First-principles data

Crystal, Space group, System, Method, Average volume per atom [Å^3/atom]
2H-SnS2, P-3m1, +3% biaxial strain in the (0001) plane, PBEsol+D3, 22.2